Calculated properties

Formula & Symmetry & Case & Theory & Formation energy E$_f$ [eV] \\
\hline
CuHg$_2$InSe$_4$ & Cm & neutral vacancy on the selenium sublattice, Se-rich growth conditions & r2SCAN+rVV10 & 0.95 \\